Simulation summary

r²SCAN predicts that RhPtCuIn [F-43m, cubic] has a volume of 15 Å^3/atom.
r²SCAN predicts that Sc6RhIr5 [Cmmm, orthorhombic] has a DOS(E_F) (with SOC) of 0.21 per eV per atom and a cohesive energy E_c including the spin-orbit interaction of 6.20 eV per atom.
r²SCAN predicts that YFeNiP2 [I-4m2, tetragonal] has an ε″ (interband, 3 eV) of 10 and an ε″ (interband, 5 eV) of 9.4.
HSE06 gives CsRb2H3 [P-3m1, trigonal] a computed energy gap of 3.5 eV.